Calculated properties

[DFT-r2SCAN] non-crystalline InGaZnO4 formed by cooling at 270 kelvin per picosecond, H atom (neighbours Ga at 1.61 Å (which has 3 O), Ga at 1.75 Å (4 O); nearest O at 2.67 and 2.72 Å) at an O vacancy holding one H (charge +1; as H on metal; the missing O was bonded to 1 In and 2 Ga; nearest metals Ga at 1.8 Å, Ga at 2.0 Å, In at 2.5 Å, In at 3.2 Å and Zn at 3.2 Å) (remark: such values missed their lab check, which had only other elements; a learned potential made the glass; includes a lasting rearrangement of the glass): ²H QCC (C_Q) = 0.087 MHz, η (EFG) = 0.30
[RPBE//r2SCAN+rVV10] α-cristobalite SiO2(101) with 4.9 single Si-OH groups per nm², reaction O-Hf(NEtMe)3* + NH2 → O-Hf(NEtMe)2(NMeCHMe)* + NH3 (hydrogen abstraction by a radical; following O-H* + Hf(NEtMe)4 → O-Hf(NEtMe)3* + HNEtMe; the grafted Hf is bonded to one O and one OH of the surface), surface supercell of 1.63 nm² (remark: not checked against measurements): adsorption energy before reaction (negative if bound) = -0.04 eV, reaction energy from separated reactants to separated products = -1.00 eV, pre-desorption reaction energy, from separated reactants to adsorbed products = -0.97 eV, desorption energy of the gaseous product = -0.03 eV